Computed values

| crystal | symmetry | case | method | result |
|---|---|---|---|---|
| CoNiGeSi | P21/m | -1.5% biaxial strain in the (001) plane | DFT-PBEsol | elastic strain energy 5.200 meV/atom; mean in-plane normal stress in the tension-positive convention -4.565 GPa |
| orthorhombic RuFe2Mn3As3 | Amm2, #38 | +1.6% uniaxial strain along [100] | PET-OMat-S (machine-learned potential) | elastic strain energy 1.199 meV/atom; uniaxial normal stress (compression negative) 1.905 GPa |